{"compound": "GeSe", "system": "aluminum substituting for germanium (AlGe) in a sheet, Al doping level: 6.25%", "method": "r2SCAN", "net spin moment of the cell [μB]": 1, "largest spin moment on one atom [μB]": 0.255}
{"compound": "GeP", "system": "oxygen substituting for phosphorus (OP) in a sheet, on 1 of 18 sublattice sites", "method": "LDA", "remark": "doubtful", "net spin moment of the cell [μB]": 0.435, "largest spin moment on one atom [μB]": 0.042}
{"compound": "VSe", "space_group": "Cmcm", "system": "Au substituting for V, 1 in 16", "method": "PBEsol", "remark": "doubtful: the moment doesn't fit the electron count, so bands are partly filled on this k-mesh", "net spin moment of the cell [μB]": 3.135, "largest spin moment on one atom [μB]": 2.140}
{"compound": "zinc-blende ZnTe", "system": "phosphorus substituting for zinc (PZn), on 1 of 16 sublattice sites", "method": "PBEsol", "net spin moment of the cell [μB]": 0.926, "largest spin moment on one atom [μB]": 0.316}
{"compound": "tetragonal BaBr2F8", "space_group": "I-4, no. 82", "system": "oxygen substituting for fluorine (OF) (site 2 of 4), on 1 of 32 sublattice sites", "method": "PBEsol", "net spin moment of the cell [μB]": 1, "largest spin moment on one atom [μB]": 0.405}
{"compound": "tetragonal Bi2MoO6", "space_group": "P42/mnm, no. 136", "system": "tin substituting for bismuth (SnBi), Sn doping level: 25%", "method": "r2SCAN+SOC", "remark": "doubtful: the moment doesn't fit the electron count, so bands are partly filled on this k-mesh", "net spin moment of the cell [μB]": 0.850, "largest spin moment on one atom [μB]": 0.683, "largest orbital moment on one atom, in size [μB]": 0.011}
{"compound": "orthorhombic V2O5", "space_group": "Pmmn, no. 59", "system": "tellurium substituting for vanadium (Te_V), on 1 of 8 sublattice sites", "method": "PBEsol+U", "net spin moment of the cell [μB]": 1, "largest spin moment on one atom [μB]": 0.735}
{"compound": "cubic Rb2AgCoCl6", "space_group": "Fm-3m, no. 225", "system": "sulfur substituting for chlorine (SCl), on 1 of 24 sublattice sites", "method": "MS1", "remark": "doubtful: the run may have ended in a false, metastable or unconverged electronic or spin state", "net spin moment of the cell [μB]": 9, "largest spin moment on one atom [μB]": 2.299}
{"compound": "hexagonal ZrI3", "space_group": "P63/mcm, no. 193", "system": "tellurium substituting for iodine (TeI), Te doping level: 16.7%", "method": "LDA", "remark": "doubtful", "net spin moment of the cell [μB]": 0.443, "largest spin moment on one atom [μB]": 0.104}
{"compound": "zinc-blende HgSe", "space_group": "F-43m, no. 216", "system": "iron substituting for mercury (FeHg), on 1 of 27 sublattice sites", "method": "PBEsol", "remark": "doubtful: the moment doesn't fit the electron count, so bands are partly filled on this k-mesh", "net spin moment of the cell [μB]": 4.25, "largest spin moment on one atom [μB]": 3.218}
{"compound": "CaCu2O4", "space_group": "Pmna", "system": "Cd substituting for Cu, 1 in 8", "method": "r2SCAN", "net spin moment of the cell [μB]": 1, "largest spin moment on one atom [μB]": 0.238}
{"compound": "NaHS", "space_group": "R3m", "system": "P substituting for S, 1 in 12", "method": "vdW-DF-C09", "net spin moment of the cell [μB]": 1, "largest spin moment on one atom [μB]": 0.639}
{"compound": "orthorhombic CaSc2SiN4", "space_group": "Cmcm, no. 63", "system": "neutral missing scandium atom (VSc), 48-atom simulation cell", "method": "optB86b-vdW", "remark": "doubtful: the moment doesn't fit the electron count, so bands are partly filled on this k-mesh", "net spin moment of the cell [μB]": 2.286, "largest spin moment on one atom [μB]": 0.374}
{"compound": "NiTa2S6", "system": "neutral S vacancy (next to 1 Ni) in a sheet, 27-atom cell", "method": "LDA", "remark": "doubtful", "net spin moment of the cell [μB]": 0.490}
{"compound": "K2NiF4-type Ca2SiO4", "system": "nickel substituting for calcium (NiCa), Ni doping level: 10%", "method": "PBEsol", "net spin moment of the cell [μB]": 2, "largest spin moment on one atom [μB]": 1.536}
{"compound": "trigonal Ge2As2Te5", "space_group": "P-3m1, no. 164", "system": "rhenium substituting for germanium (ReGe), Re doping level: 25%", "method": "rev-vdW-DF2", "remark": "doubtful: the moment doesn't fit the electron count, so bands are partly filled on this k-mesh", "net spin moment of the cell [μB]": 1.135, "largest spin moment on one atom [μB]": 0.946}
{"compound": "rhombohedral Pb7Se6Te", "space_group": "R-3m, no. 166", "system": "neutral selenium antisite on the lead site (SePb) (site 3 of 4), 42-atom simulation cell", "method": "PBEsol", "remark": "doubtful: the moment doesn't fit the electron count, so bands are partly filled on this k-mesh", "net spin moment of the cell [μB]": 1.25, "largest spin moment on one atom [μB]": 0.344}
{"compound": "orthorhombic SnAl2O4", "space_group": "Ama2, no. 40", "system": "neutral missing aluminum atom (VAl), 42-atom simulation cell", "method": "r2SCAN+rVV10", "net spin moment of the cell [μB]": 1, "largest spin moment on one atom [μB]": 0.179}
{"compound": "rhombohedral La2PoH4", "space_group": "R-3m, no. 166", "system": "neutral native lanthanum interstitial (La_i), 49-atom simulation cell", "method": "r2SCAN", "net spin moment of the cell [μB]": 1, "largest spin moment on one atom [μB]": 0.135}
{"compound": "CaAl2O4", "space_group": "P21/m", "system": "C substituting for O (site 3 of 4), 12.5% C", "method": "r2SCAN+rVV10", "net spin moment of the cell [μB]": 2, "largest spin moment on one atom [μB]": 0.781}
{"compound": "trigonal InAl5P3Sb3", "space_group": "P3m1, no. 156", "system": "neutral missing antimony atom (VSb) (site 1 of 3), 48-atom simulation cell", "method": "BEEF-vdW", "remark": "doubtful", "net spin moment of the cell [μB]": 0.333, "largest spin moment on one atom [μB]": 0.033}
{"compound": "monoclinic ScVP2O8", "space_group": "C2/m, no. 12", "system": "neutral missing oxygen atom (Va_O) (site 3 of 3), 36-atom simulation cell", "method": "r2SCAN", "net spin moment of the cell [μB]": 6, "largest spin moment on one atom [μB]": 1.621}
{"compound": "orthorhombic GeO2", "space_group": "Ama2, no. 40", "system": "bismuth substituting for germanium (BiGe), on 1 of 12 sublattice sites", "method": "r2SCAN+rVV10", "net spin moment of the cell [μB]": 1, "largest spin moment on one atom [μB]": 0.281}
{"compound": "LiCu3MnSe4", "space_group": "P-43m", "system": "Bi substituting for Mn, 1 in 4", "method": "HSE06", "net spin moment of the cell [μB]": 8, "largest spin moment on one atom [μB]": 4.022}